First-principles data

We ran r²SCAN on La8CuIn2 (C2/m) and found that its E_f is -0.3 eV atom⁻¹. We ran r2SCAN+U+rVV10 on KPbMnCl6 (C2/c) and found that its E_above_hull is 72 meV per atom, its density is 3.26 g/cm³ and its formation energy E_f calculated with spin–orbit coupling (SOC) is -1.449 eV atom⁻¹. We ran r²SCAN on Mn2Co3Zn (Cmmm) and found that its average imaginary part of the interband relative permittivity (800–2500 nm) is 28. When GaCr5S8 (Cm) is calculated with r²SCAN, the energy offset ΔE to the next same-spin valence band is 0.10 eV. When Nb2MoCr (Imma) is calculated with r²SCAN, the ρ × λ (worst axis) is 13.7 ×10⁻¹⁶ Ω m² and the transport spin polarization Pt is -5 %. We ran r2SCAN+rVV10 shifted to the HSE06 gap on C17H15ClO (P-1) and found that its static refractive index n(0) is 1.89, its high-frequency dielectric constant is 3.59, its index of refraction at 589 nm is 2.02, its static electronic birefringence is 0.613, its optical anisotropy Δn (589 nm) is 0.825 and its direct absorption onset at α = 1 μm⁻¹ is 3.07 eV. When LaTa2Ni9 (R-3m) is calculated with r²SCAN, the reflectance at a wavelength of 450 nm is 61 %, the reflectance at a wavelength of 550 nm is 67 %, the reflectance at a wavelength of 633 nm is 67 % and the reflectance at a wavelength of 650 nm is 68 %. When YCuAu4Ga2 (R-3m) is calculated with r²SCAN, the number of electrons in occupied 4d states per Y atom is 2.0, the band center ε_4d − EF of occupied Y states is -2.70 eV, the number of electrons in occupied 3d states per Cu atom is 9.8, the band center ε_3d − EF of occupied Cu states is -2.58 eV, the number of electrons in occupied 5d states per Au atom is 9.6 and the band center ε_5d − EF of occupied Au states is -5.08 eV.